DFT results

Ga<sub>8</sub>Se<sub>5</sub>Te<sub>3</sub>, selenium-site arsenic (AsSe) (site 1 of 5) in a sheet, x_As = 6.67%; r2SCAN meta-GGA; thickness between the outermost atoms: 4.960 Å; average distance from the dopant site to its 3 nearest neighbors: 2.445 Å; ΔA<sub>atom</sub>/A<sub>atom</sub>: 0.505 %
Se<sub>8</sub>TaZr<sub>3</sub>, selenium-site phosphorus (PSe) (site 4 of 4) in a sheet, x_P = 4.17%; r2SCAN meta-GGA; thickness between the outermost atoms: 3.213 Å; average distance from the dopant site to its 3 nearest neighbors: 2.522 Å; ΔA<sub>atom</sub>/A<sub>atom</sub>: 0.514 %
TiSn4S5Se5, neutral Se vacancy (site 4 of 5) in a sheet, 30-atom cell; HSE06 hybrid DFT; thickness between the outermost atoms: 3.496 Å; average outward displacement of the defect's nearest neighbors: 0.124 Å; maximum host-atom displacement Δr<sub>max</sub>: 0.613 Å
S<sub>3</sub>SeSnTi, neutral missing titanium atom (VTi) in a sheet, supercell of 36 atoms; r2SCAN meta-GGA; thickness between the outermost atoms: 4.173 Å; average outward displacement of the defect's nearest neighbors: -0.119 Å; maximum host-atom displacement Δr<sub>max</sub>: 0.674 Å
HfS<sub>6</sub>TiZr, sulfur-site chlorine (ClS) (next to 2 Hf and 1 Zr) in a sheet, x_Cl = 8.33%; r2SCAN meta-GGA; thickness between the outermost atoms: 2.963 Å; average distance from the dopant site to its 3 nearest neighbors: 2.709 Å; ΔA<sub>atom</sub>/A<sub>atom</sub>: -0.119 %
BiCO<sub>3</sub>, neutral missing carbon atom (VC) in a sheet, supercell of 40 atoms; r2SCAN meta-GGA; thickness between the outermost atoms: 3.296 Å; average outward displacement of the defect's nearest neighbors: 0.105 Å; maximum host-atom displacement Δr<sub>max</sub>: 0.376 Å
BiSbTe<sub>3</sub>, neutral bismuth antisite on the antimony site (BiSb) in a sheet, supercell of 20 atoms; r2SCAN meta-GGA; thickness between the outermost atoms: 7.534 Å; average outward displacement of the defect's nearest neighbors: 0.050 Å; maximum host-atom displacement Δr<sub>max</sub>: 0.089 Å
Hf2ZrS4Se2, neutral Zr vacancy in a sheet, 36-atom cell; r2SCAN meta-GGA; thickness between the outermost atoms: 3.665 Å; average outward displacement of the defect's nearest neighbors: -0.128 Å; maximum host-atom displacement Δr<sub>max</sub>: 0.821 Å